Calculated properties

At the r2SCAN with HSE06 band edges level, the palladium interstitial (Pdᵢ) in anatase TiO₂ (I4₁/amd) (remark: a lower state may be missing; less sure for a partly filled d or f shell; the host's gap is unsure) shows a (2+/+) defect level above the top of the valence band of 2.89 eV, a (2+/+) defect level below the bottom of the conduction band of 0.75 eV, a (+/0) defect level above the top of the valence band of 3.22 eV and a (+/0) defect level below the bottom of the conduction band of 0.42 eV. At the r2SCAN+rVV10 level, AlMe2(OiPr) adsorbed on bare Ge(100), with buckled dimers (p(2×2)) (adsorbed without dissociation, 0.78/nm²) shows a net atoms-in-molecules (Bader) charge on the adsorbate of 0.02 e and a VL shift upon adsorption of -0.26 eV. At the DFT-PBEsol level, calcium- and zirconium-codoped wurtzite AlN, with 25% and 25% of cation sites occupied, respectively (σ = 0, Al₂₄Ca₁₂Zr₁₂N₄₈ SQS (one configuration), homogeneous P reversal, wurtzite → h-BN-like → inverted wurtzite) (remark: not checked against measurements) shows a ferroelectric switching energy barrier of 73.5 meV per formula unit, a total energy change on polarization reversal with the dopant configuration frozen of -8.5 meV per formula unit and a Psp (half the switching charge along c) of 89.6 μC/cm². According to transition-state theory on optB88-vdW//r2SCAN+rVV10, the reaction TaCl5 → TaCl4* + Cl* at a full inhibitor layer of (dimethylamino)trimethylsilane (bound by SiMe3(NMe2) → SiC5H14N* + ½ H2; 2.0 per nm²) on bare Mo(110) (1.54 nm² cell, gas at 10 Pa) (remark: not checked against measurements; from a constrained structure, not a true saddle; the inhibitors move aside, over an unknown barrier; the top may be a constrained point on the way into the layer; with estimated vibrations) has a lg(r_net / s⁻¹) per site, competing pathways excluded, T = 250 °C of 3.5, a lg(r_net / s⁻¹) per site, competing pathways excluded, T = 400 °C of 2.7 and a lg(r_net / s⁻¹) per site, competing pathways excluded, T = 550 °C of 2.2. According to transition-state theory on r2SCAN+rVV10, the reaction O-H* + Ru(EtCp)2 → O-Ru(EtCp)* + EtCpH (Ru(EtCp)2 = bis(ethylcyclopentadienyl)ruthenium) at a full inhibitor layer of butanal (bound by butanal + H* → C4H9O*; 3.0 per nm²), less one molecule per cell, on hydroxylated monoclinic ZrO₂(-111) with 4.5 bridging OH nm⁻² (1.33 nm² supercell, gas pressure 10 Pa) (remark: not checked against measurements; an unconfirmed saddle; with estimated vibrations) has an Arrhenius parameter Ea for the rate constant from the adsorbed state at 250 °C of 2.42 eV, a log10 of the attempt frequency for reaction from the adsorbed state in s⁻¹ at 250 °C of 12.5, a log10 of the rate constant from the adsorbed state in s⁻¹ at 250 °C of -10.9, a base-10 logarithm of the reverse rate coefficient in s⁻¹ at 250 °C of 13.0 and a log10 of the reaction probability per surface collision at 250 °C of -19.2. At the transition-state theory on r2SCAN+rVV10 level, butanethiol adsorbed on α-cristobalite SiO2(101) with 4.9 NH2 per nm² (1.63 nm² cell, gas at 10 Pa) (remark: not checked against measurements; the slab has a lower form; the surface is metastable, as it has a lower form) shows a log10 of the equilibrium fractional coverage by the intact molecule at 250 °C, ignoring reactions of -7.4. At the RPBE//rev-vdW-DF2 level, PF₂ adsorbed on Ru/Si-terminated CsCl-type RuSi(110) (remark: the same calculation in rev-vdW-DF2 missed its lab check) shows a formation energy referenced to gas-phase HF, PH₃ and H₂ of -1.33 eV. According to RPBE//rev-vdW-DF2, the loss of one O atom from adsorbed HCOOH to the Ir(211) surface, leaving CHOH* and O* has an energy barrier for the surface reaction from the adsorbed initial state of 0.87 eV and a transition-state energy relative to the gas-phase reactant of 0.40 eV.